Computed values

Hf3S2SeTe3, neutral vacancy on the Se sublattice in a sheet, 36-atom supercell by r2SCAN (remark: doubtful) => total spin magnetic moment of the cell 0.500 μB, maximum atom-resolved spin moment 0.031 μB
ordered In0.4Al0.6P0.2As0.8 (P1, #1), neutral As self-interstitial, 30-atom supercell by r2SCAN (remark: doubtful) => total spin magnetic moment of the cell 0.500 μB, maximum atom-resolved spin moment 0.098 μB
NbTeBr3 (P2/c, #13), neutral vacancy on the Nb sublattice, 40-atom supercell by r²SCAN+D3(BJ) => total spin magnetic moment of the cell 1 μB, maximum atom-resolved spin moment 0.365 μB
CdCaI4 (C2/m, #12), neutral I on the Ca site, 36-atom supercell by r²SCAN+D3(BJ) => total spin magnetic moment of the cell 3 μB